Task: estimate the PBEsol+SOC result for the (110) surface plane of NiPt3 (Pmmm, No. 47) (film 4.4 angstroms in thickness) (remark: doubtful: it includes the strain energy of another functional's geometry).
Answer: E_surf 1.92 J/m^2

Q: What does HSE06 give for the (11-20) surface plane of GaTi4C2S (P-6m2, No. 187) (film 7.8 angstroms in thickness) (remark: doubtful: it includes the strain energy of another functional's geometry)?
A: The E_surf is 2.48 J/m^2.

Q: What does PBEsol give for the (110) surface of Fe7Co (Fmmm) (5.9 Å film) (remark: doubtful)?
A: The E_surf is 3.07 J/m^2.

Task: estimate the LDA result for the (100) surface plane of AgMo5 (P2/m, No. 10) (film 10.7 angstroms in thickness) (remark: doubtful: it includes the strain energy of another functional's geometry).
Answer: E_surf 3.19 J/m^2

Task: estimate the optB88-vdW result for the (001) surface plane of CsC2N5 (C2/c, No. 15) (film 15.0 angstroms in thickness) (remark: doubtful: it includes the strain energy of another functional's geometry).
Answer: E_surf 0.18 J/m^2

Q: What does r²SCAN give for the (10-10) surface plane of Sn2Al3FeY3 (P-62m, No. 189) (film 6.2 angstroms in thickness)?
A: The E_surf is 1.16 J/m^2.

Task: estimate the r²SCAN result for the (110) surface plane of half-Heusler RhThSb (film 4.7 angstroms in thickness).
Answer: E_surf 1.12 J/m^2

Q: What does r²SCAN give for the (110) surface plane of Ge3C2 (Imm2, No. 44) (film 4.9 angstroms in thickness)?
A: The E_surf is 1.76 J/m^2.